Simulation summary

When the loss of one H atom from adsorbed CH2C(C)OH to the Ir(100) surface, leaving CHC(C)OH* and H* is calculated with harmonic transition-state theory on rev-vdW-DF2 (remark: this method missed its lab check on barriers), the log10(k_f/s⁻¹) at 200 °C is 8.1, the log10(k_f/s⁻¹) at 300 °C is 8.9, the log10(k_f/s⁻¹) at 400 °C is 9.5 and the log10 k_b (s⁻¹ per site, unit coverages) at 300 °C is 5.7.
When the reaction H2O* → OH* + H* on Rh(111) precovered with 3.0 CH2CHCH2 per nm² (1.01 nm² cell) is calculated with harmonic transition-state theory on RPBE//rev-vdW-DF2, the log10(k_f/s⁻¹) at 200 °C is 1.2, the log10(k_f/s⁻¹) at 300 °C is 3.0, the log10(k_f/s⁻¹) at 400 °C is 4.2, the log10 k_b (s⁻¹ per site, unit coverages) at 300 °C is 7.7 and the log₁₀ of the reaction probability per gas-surface collision at 300 °C, without blocking by the layer is -11.9.